1. bare Cu(111) versus dried amorphous SiO2, with strained, exposed Si and 1.4 free OH per nm², initial uptake of (cyclopentadienyl)tris(dimethylamido)hafnium with no inhibitor, precursor at 10 Pa: transition-state theory on rev-vdW-DF2//r2SCAN+rVV10 (no better than guessing on published processes) (remark: this method missed its lab check on sticking probabilities; first steps on ideal surfaces, not a film's selectivity; one patch of a glass that a learned potential made; the slab has a lower form; this approach missed its lab check on selectivity; uptake on Cu(111) may be too high; uptake on dried SiO2 may be too high) log10 of the uptake rate on Cu(111) over that on dried SiO2 (150 °C) -1.6, log10 of the uptake rate on Cu(111) over that on dried SiO2 (250 °C) -2.5, log10 of the uptake rate on Cu(111) over that on dried SiO2 (350 °C) -3.1